Task: estimate the r²SCAN+rVV10 result for a Sn_Al center in monoclinic Al2B5N7 (Cm) (substituted fraction x = 1/6) (remark: doubtful: the cells may differ in a second way, such as a distortion that only some of them made, so their differences needn't come from the stated change).
Answer: lattice constant a 4.387 Å, lattice constant b 17.94 Å, lattice constant c 2.994 Å, mean distance from the doped site to its 4 nearest neighbours 2.100 Å and change in volume per atom -4.930 %